DFT results

When Li5PSe4Cl2 in Amm2 is calculated with r2SCAN, static, by perturbation theory, the zero-frequency NLO coefficient d for co-polarized fields, maximized over direction is 28.13 pm/V and the d_powder(ω = 0) is 16.57 pm/V.
We ran r2SCAN, static, by perturbation theory on Hg2GeF6 in R3m and found that its zero-frequency NLO coefficient d for co-polarized fields, maximized over direction is 9.70 pm/V and its d_powder(ω = 0) is 4.27 pm/V.